Calculated properties

Calculations on the reaction Mo((CH3)3CN)2(N(CH3)2)2* → Mo((CH3)3CN)2(N(CH3)2)* + N(CH3)2* on Mo(110) precovered with 1.1 (CH3)3CN per nm² (1.75 nm² surface supercell) with rev-vdW-DF2 (remark: this method missed its lab check on clean surfaces' barriers; an adsorbed state may be short-lived; the barrier may be far too high, as the top wasn't joined to the reactant; no saddle, as the path falls straight to the products) yield an activation energy along the proposed path, from the adsorbed reactant of 0.40 eV.